DFT (r2SCAN) predicts that a (100)-oriented surface of Ti2VC3 (#139) (7.5 Å film) has a surface energy of 3.5 J/m².

PET-MAD-S 1.6 (machine-learned potential) predicts that ordered Tl2S0.5Te0.5 (#2) has a volume of 34 Å³ per atom.

DFT (PBEsol) predicts that a (001)-oriented surface of magnesium orthosilicate (#70) (13.5 Å film) has a surface energy of 1.2 J/m².

DFT-LDA gives a (110)-oriented surface of CaAuBi (#216) (9.7 Å film) a work function of 3.3 eV.

GAM gives the (010) surface of Ag2Au2AsF (Fdd2) (3.6 Å film) an electron affinity of 3.7 eV.

MS-PBEl predicts that a (001)-oriented surface of TaNb2 (#139) (14.8 Å film) (remark: doubtful: it includes the strain energy of another functional's geometry) has a surface energy of 2.4 J/m².

EAM (force field) predicts that a (110)-oriented surface of ordered TaW0.2Mo0.8 (#123) (9.0 Å film) has a surface energy of 2.2 J/m².

MACE-MPA-0 (machine-learned potential) predicts that platinum on the palladium site (next to 4 Nb and 8 Pd) in ScNbPd6 (#123) (1 in 24) has a substitution energy of -0.4 eV.

SOGGA gives Zn substituting for Ga in Ga2Ti2O7 (P21/c) (1 in 8) a net spin moment of the cell of 0.999 μB and a largest spin moment on one atom of 0.527 μB.

DFT (PBEsol) gives Sr2CaP2O8 (#166) a formation energy of -3.0 eV per atom.

hybrid DFT (HSE06) predicts that the (110) surface of WCo3Al2 (P4/mmm) (3.9 Å film) has a magnetic moment of 0.5 μB per atom.

DFT (r2SCAN) predicts that Sn2CdPb2SeTe4 (#38) (remark: doubtful: the cell and its end members may not have kept one structure) has an energy of mixing from Sn2Pb3SeTe4 and Sn2Cd3SeTe4 in the I4/mmm structure of 3.522 meV/atom.

rVV10 gives a (010)-oriented surface of HgSbTeI (#8) (10.6 Å film) a calculated band gap of 0.7 eV.

DFT (PBEsol) predicts that Si substituting for Ge (5-fold site) in Ni2ZrGe2 (P4/nmm) (1 in 16) has a substitution energy of -0.6 eV.

DFT (PBEsol) gives Ga substituting for Hg in Cd2HgS2Se (Cmc21) (1 in 6) a substitution energy of -0.3 eV.

DFT (PBEsol) predicts that MgIrCoAl (#216) has a formation energy of -0.4 eV per atom.